Calculated properties

According to harmonic transition-state theory on r2SCAN+rVV10//rev-vdW-DF2, the reaction SiH3CH3* → SiH2CH3* + H* on Si-terminated tetragonal MoSi2(112) precovered with 6.5 CH3 per nm² (1.24 nm² cell) (remark: the same calculation in rev-vdW-DF2 missed its lab check on clean surfaces' barriers; the surface itself rearranges; the layer rearranges into a lower form than its reference; the layer has a lower arrangement that the search missed; the barrier may be far too high, as the path may not begin at the reactant's lowest pose; counts from the reactant's rearranged layer; the top may be too high, as its layer is in a higher form than the reactant's; may include a further rebuilding of the surface; the barrier may be far too high, as the top wasn't joined to the reactant; no saddle, as the path falls straight to the products) has a lg(k_fwd/s⁻¹) at 200 °C of 3.2, a lg(k_fwd/s⁻¹) at 300 °C of 4.5 and a lg(k_fwd/s⁻¹) at 400 °C of 5.3.